Al₂GaInSb₄ (space group P-4m2) by PET-MAD-S 1.6 (machine-learned potential) → incompressibility 48 GPa